Calculations on Bi6In3CaSr2 (space group #12) with PBEsol yield an average distance d_avg from Sr to the 12 nearest atoms of 3.482 angstrom and an average distance d_avg from Ca to the 12 nearest atoms of 3.438 angstrom.
Calculations on Au4CaSr3P4 (space group #12) with r2SCAN yield an average distance d_avg from Sr to the 12 nearest atoms of 3.269 angstrom and an average distance d_avg from Ca to the 12 nearest atoms of 3.215 angstrom.